First-principles data

the aqueous cleavage of the Si-N bond of Si(NHSiH3)2(NH2)-NH2 (a cluster model of silicon nitride) by two HF, 3 further explicit waters, etchant at 1 mol/L, its parts already together, associative path by ωB97M-V/SMD//B3LYP-D4 (remark: this method missed its lab check) → relative electronic energy of the pre-reactive complex (separated reactants set to zero) -71.0 kJ mol⁻¹, ΔE<sub>elec</sub> of TS1 (Si–F formation, H transfer) vs. separated reactants -66.8 kJ mol⁻¹, electronic energy of the first intermediate (adduct) relative to the separated reactants -120.6 kJ mol⁻¹, ΔE(TS2, 2 H transfers) relative to separated reactants -98.7 kJ mol⁻¹, electronic energy of the second intermediate (adduct) relative to the isolated reactants -160.5 kJ mol⁻¹, electronic energy of TS3 (Si-N bond cleavage) relative to the separated reactants -104.6 kJ mol⁻¹
aqueous cleavage of the Sn-O bond of Sn(OH)3-OZn(OH)(H2O)2 (a cluster model of an oxide of In, Ga, Zn or Sn, such as IGZO or ITO) by acid hydrolysis with H3O⁺, 3 further explicit waters, etchant at 1 mol/L, hydrolysis by ωB97M-V/SMD//B3LYP-D4 (remark: this method missed its lab check; includes the metal's uptake of water; the metal may hold too few waters; forms with a further bridge, which can be much lower, were left out) → relative electronic energy of the pre-reactive complex (separated reactants set to zero) -202.4 kJ mol⁻¹, electronic energy of the transition state relative to the separated reactants (Sn-O breaks and H transfer) -146.3 kJ/mol
wet chemical oxidation of the Si-Si bond of Si(OH)<sub>3</sub>-SiH<sub>2</sub>SiH<sub>3</sub> (Si cluster model) with aqueous H<sub>2</sub>O<sub>2</sub>, 3 further explicit waters, etchant at 1 mol/L, multistep oxidation by ωB97M-V/SMD//B3LYP-D4 (remark: this method missed its lab check) → relative electronic energy of the pre-reactive complex (separated reactants set to zero) -42.1 kJ mol⁻¹, ΔE<sub>elec</sub> of TS1 (Si–O formation, H transfer) vs. separated reactants 11.1 kJ mol⁻¹, E<sub>elec</sub> rel. to isolated reactants (INT, adduct) 3.8 kJ mol⁻¹, electronic energy of the second transition state relative to the separated reactants, Si-O forms, Si-Si breaks, O-O breaks and H transfer 43.0 kJ mol⁻¹, relative electronic energy of the product complex (separated reactants set to zero) -590.3 kJ mol⁻¹
the aqueous cleavage of the Si-N bond of SiF3-N(SiH3)2 (a cluster model of silicon nitride) by HF2⁻, 1 further explicit water, etchant at 1 mol/L, associative path by ωB97M-V/SMD//B3LYP-D4 (remark: this method missed its lab check; with so few waters the separated reactants lie too high, so the etchant seems too reactive) → relative electronic energy of the pre-reactive complex (separated reactants set to zero) -23.6 kJ mol⁻¹, electronic energy of the first intermediate (adduct) relative to the separated reactants -89.5 kJ mol⁻¹, electronic energy of the second transition state relative to the separated reactants (Si-O forms and 2 H transfers) -48.8 kJ/mol, electronic energy of the second intermediate (adduct) relative to the isolated reactants -109.3 kJ mol⁻¹, electronic energy of TS3 (Si-N bond cleavage) relative to the separated reactants -100.0 kJ mol⁻¹, relative electronic energy of the product complex (separated reactants set to zero) -143.8 kJ mol⁻¹
oxidation of the Si-Si bond of cluster-model SiGe, Si(OH)<sub>3</sub>-Si(SiH<sub>3</sub>)(GeH<sub>3</sub>)<sub>2</sub>, by peracetic acid (PAA) in water, 3 further explicit waters, etchant at 1 mol/L, multistep oxidation by ωB97M-V/SMD//B3LYP-D4 (remark: this method missed its lab check) → relative electronic energy of the pre-reactive complex (separated reactants set to zero) -55.8 kJ mol⁻¹, ΔE<sub>elec</sub> of TS1 (Si–O formation, H transfer) vs. separated reactants 5.2 kJ mol⁻¹, electronic energy of the first intermediate (adduct) relative to the separated reactants -12.2 kJ mol⁻¹, ΔE<sub>elec</sub> of the H-transfer transition state TS2 vs. separated reactants -11.6 kJ mol⁻¹, electronic energy of the second intermediate (adduct) relative to the isolated reactants -31.3 kJ mol⁻¹, electronic energy of the third transition state relative to the separated reactants (Si-O forms, Si-Si breaks, O-O breaks and H transfer) -4.4 kJ/mol
the aqueous cleavage of the Si-N bond of Si(NHSiH3)(NH2)2-NHSiH3 (a cluster model of silicon nitride) by H2PO4⁻, 3 further explicit waters, etchant at 1 mol/L, associative path by ωB97M-V/SMD//B3LYP-D4 (remark: this method missed its lab check) → relative electronic energy of the pre-reactive complex (separated reactants set to zero) -52.0 kJ mol⁻¹, ΔE<sub>elec</sub> of TS1 (Si-O formation) vs. separated reactants -40.7 kJ mol⁻¹, electronic energy of the first intermediate (adduct) relative to the separated reactants -101.6 kJ mol⁻¹, ΔE<sub>elec</sub> of the H-transfer transition state TS2 vs. separated reactants -66.2 kJ mol⁻¹, electronic energy of the second intermediate (adduct) relative to the isolated reactants -74.2 kJ mol⁻¹, electronic energy ΔE of the third reaction intermediate (adduct) measured from the separated reactants -82.9 kJ mol⁻¹
aqueous cleavage of the Si-O bond of SiF-O at a corner of the prism Si6O9, on the edge between its two triangles, whose other corners bear H (a cluster model of SiO2) by F⁻, 3 further explicit waters, etchant at 1 mol/L, associative path by ωB97M-V/SMD//B3LYP-D4 (remark: this method missed its lab check) → relative electronic energy of the pre-reactive complex (separated reactants set to zero) -32.8 kJ mol⁻¹, ΔE<sub>elec</sub> of TS1 (Si-F formation) vs. separated reactants -26.3 kJ mol⁻¹, electronic energy of the first intermediate (adduct) relative to the separated reactants -77.4 kJ mol⁻¹, E<sub>el</sub>(TS2, Si–O forming) − E<sub>el</sub>(separated reactants) -61.3 kJ mol⁻¹, electronic energy of the second intermediate (adduct) relative to the isolated reactants -79.2 kJ mol⁻¹, apparent electronic barrier of the third transition state from the separated reactants, Si-O breaks and 3 H transfers -26.8 kJ mol⁻¹
the aqueous cleavage of the Si-Si bond of Si(SiH3)F2-SiH3 (a cluster model of silicon) by OH⁻, 6 further explicit waters, etchant at 1 mol/L, associative path by ωB97M-V/SMD//B3LYP-D4 (remark: this method missed its lab check) → relative electronic energy of the pre-reactive complex (separated reactants set to zero) -35.7 kJ mol⁻¹, ΔE<sub>elec</sub> of TS1 (Si–O formation, H transfer) vs. separated reactants -34.2 kJ mol⁻¹, electronic energy of the first intermediate (adduct) relative to the separated reactants -124.5 kJ mol⁻¹, electronic energy of the second intermediate (bond cleaved, new group on the central atom) relative to the separated reactants -81.9 kJ mol⁻¹, electronic energy of TS3 (2 H transfers) relative to the separated reactants -68.1 kJ mol⁻¹, relative electronic energy of the product complex (separated reactants set to zero) -236.2 kJ mol⁻¹
aqueous oxidation of the Si-Si bond of SiF3-SiH2CH3 (a cluster model of carbon-doped silicon) by HO2⁻, 3 further explicit waters, etchant at 1 mol/L, multistep oxidation by ωB97M-V/SMD//B3LYP-D4 (remark: this method missed its lab check) → relative electronic energy of the pre-reactive complex (separated reactants set to zero) -30.8 kJ mol⁻¹, E<sub>elec</sub> rel. to isolated reactants (INT, adduct) -111.6 kJ mol⁻¹, electronic energy of the second transition state relative to the separated reactants (Si-O forms, Si-Si breaks and O-O breaks) -60.1 kJ/mol, relative electronic energy of the product complex (separated reactants set to zero) -685.5 kJ mol⁻¹
aqueous cleavage of the Si-O bond of Si(CH3)(OH)2-OSiH3 (a cluster model of a low-k organosilicate) by H2O2 (keeping its O-O bond), 3 further explicit waters, etchant at 1 mol/L, associative path by ωB97M-V/SMD//B3LYP-D4 (remark: this method missed its lab check) → relative electronic energy of the pre-reactive complex (separated reactants set to zero) -43.6 kJ mol⁻¹, ΔE<sub>el</sub>(separated reactants → TS1, Si–O formation + 2 H transfers) 32.6 kJ mol⁻¹, electronic energy of the first intermediate (adduct) relative to the separated reactants 32.7 kJ mol⁻¹, ΔE<sub>elec</sub> of the H-transfer transition state TS2 vs. separated reactants 37.8 kJ mol⁻¹, electronic energy of the second intermediate (adduct) relative to the isolated reactants 24.0 kJ mol⁻¹, electronic energy of TS3 (Si-O bond cleavage) relative to the separated reactants 26.6 kJ mol⁻¹
the aqueous cleavage of the Si-O bond of Si(OH)F2-OSiH3 (a cluster model of SiO2) by OH⁻, 2 further explicit waters, etchant at 1 mol/L, associative path by ωB97M-V/SMD//B3LYP-D4 (remark: this method missed its lab check) → relative electronic energy of the pre-reactive complex (separated reactants set to zero) -109.9 kJ mol⁻¹, ΔE<sub>el</sub>(separated reactants → TS1, Si–O formation + 2 H transfers) -56.4 kJ mol⁻¹, E<sub>elec</sub> rel. to isolated reactants (INT, adduct) -144.3 kJ mol⁻¹, electronic energy change from the isolated reactants to transition state 2 (Si-O bond dissociation) -80.6 kJ mol⁻¹, relative electronic energy of the product complex (separated reactants set to zero) -136.3 kJ mol⁻¹